MgCdSSe [R3m] was studied in DFT-PBEsol, where its lattice parameter a equals 4.157 Å and its unit cell dimension c equals 20.25 Å.
Within GLLB-SC, a 2D form of Hf2SSe3 [Pm] (layer count 1) is found to have an average electron effective mass of 0.39 m_0.